At the r2SCAN, without spin-orbit coupling, averaged at 300 K, over all directions level, MnZn35O36 [P3m1] shows a mean hole mass of 9.71 mₑ.
At the r2SCAN, without spin-orbit coupling, averaged at 300 K, over all directions level, BeMgTe2 [I-42d] shows a mean hole mass of 0.67 mₑ.
According to r2SCAN+rVV10, without spin-orbit coupling, averaged at 300 K, over all directions, WBi2O6 [Aea2] has a mean hole mass of 3.93 mₑ.
According to r2SCAN+rVV10, without spin-orbit coupling, averaged at 300 K, over all directions, ScBi3S6 [R-3] has a mean hole mass of 1.37 mₑ.